Simulation summary

[r2SCAN+rVV10//rev-vdW-DF2] HCOO adsorbed on Mo(321) precovered with 1.2 C6H6 per nm², 1.67 nm² cell (remark: the same calculation in rev-vdW-DF2 missed its lab check on clean surfaces; the clean surface's cell may differ in width): change in adsorption energy from the clean surface (positive if weaker) = 0.00 eV